Computed values

crystal; case; theory; remark; isotropic ¹⁷O hyperfine coupling [MHz]; principal ¹⁷O hyperfine value (smallest in size) [MHz]; principal ¹⁷O hyperfine value (middle in size) [MHz]; principal ¹⁷O hyperfine value (largest in size) [MHz]
low-density a-InGaZnO4 (ρ = 4.75 g/cm³); "O atom (neighbours Zn at 1.92 Å (which has 4 O), Zn at 1.95 Å (4 O), In at 2.04 Å (2 O); 3.54 Å from the defect) at an O vacancy holding one H (charge 0; as H on metal; the missing O was bonded to 2 In and 1 Ga; nearest metals Ga at 1.8 Å, In at 2.0 Å, In at 3.0 Å, Zn at 3.1 Å and In at 3.8 Å)"; HSE06 on r²SCAN geometries; "not checked against measurements; a learned potential made the glass; this form is never the stable one in HSE06"; -59.0; -35.0; -35.0; -106